When the (100) surface of TaMoSi (Pnma) (10.2 Å film) is calculated with vdW-DF2, the E_vac − EF is 4.12 eV. We ran HSE06 on the (101) surface of Ru5TaSi4 (P4/mmm, #123) (11.4 Å thick) and found that its E_vac − EF is 4.41 eV. We ran PBEsol on a film, in (101) orientation, of AuPt4 (~10 Å slab cut parallel to the {531} planes of the cubic parent structure) and found that its E_vac − EF is 5.32 eV. We ran HSE03 on a two-dimensional (2D) nanosheet of TaHf2S3Te3 (Cm, #8) (1L nanosheet) (remark: doubtful) and found that its E_vac − EF is 4.68 eV.